DFT results

1. ordered Mg0.5Cd0.5Cl2 (space group C2/m), two-dimensional structure, 2 layers: optB86b-vdW ionization energy 8.01 eV
2. GeSiP2 (space group Cm), sheet, 1 layer: PBE+D3(BJ) ionization energy 5.68 eV
3. ordered W0.5Mo0.5S2 (space group C2/m), two-dimensional structure, 2 layers: DFT (PBE) ionization energy 5.36 eV
4. CaMgSi (space group Pnma), (001) facet, 12.4 Å film: DFT (PBEsol) ionization energy 2.64 eV
5. Ge4H, sheet: rSCAN ionization energy 4.62 eV
6. Mg5S3Se2 (space group R3m), (11-20) surface, 4.1 Å film: rSCAN ionization energy 6.51 eV
7. InGaSe2 (space group P63mc), sheet, 3 layers: DFT-LDA (remark: doubtful) ionization energy 5.17 eV
8. ordered Ge0.5Si0.5O2 (space group Cmmm), (100) facet, 9.2 Å film: PBEsol+D3(BJ) ionization energy 7.75 eV